* Al4P3As (Cm, #8): r²SCAN minimum nearest-neighbour distance 2.361 angstrom